formula, symmetry, system, theory, remark, "average line energy of the C- and Si-terminated dislocation cores, sum of core, elastic strain and fault terms [eV/Å]"
SiC, F-43m, "30° Shockley partial, Burgers vector 1/6⟨112⟩, line along ⟨110⟩, glide plane (111), core structure: shuffle set, without the glide set's core column, dipole array with cores 14 Å apart", HSE06 on r2SCAN geometries, "not checked against measurements; the cell has little or no gap, so it may not be converged", 1.876